{"formula": "Sr3Zn4Sb4", "sg": "C2/m", "case": "neutral Sr vacancy (17-fold site), 33-atom cell", "xc": "DFT (PBEsol)", "density of states within about 0.4 eV of the Fermi level [states/eV per atom]": 0.337}
{"formula": "CoAuSi4", "sg": "R-3m", "case": "(11-20) surface, 5.9 Å film", "xc": "DFT (PBE)", "mean distance to the nearest neighbour [Å]": 2.312, "distance between the film's outermost nuclei [Å]": 4.130, "shortest distance between two atoms [Å]": 2.241}